First-principles data

compound; case; method; remark; most stable defect charge state with the Fermi energy at the amorphous In₃GaZn₂O₈ valence-band edge [e]; most stable charge state when E_F lies at the CBM of a-In₃GaZn₂O₈ [e]
near-interfacial O_i defect in an a-Al₂O₃/a-In₃GaZn₂O₈ stack; 2.4 Å into amorphous In₃GaZn₂O₈ from interface 1, bonded to 2 Ga + 1 O at charge +2 and to 2 Ga + 1 Zn at charge -2; r2SCAN; "one site in one model; shallow levels aren't counted; the defect moves or rebonds away from this site; its depth differs with its charge"; 1; -2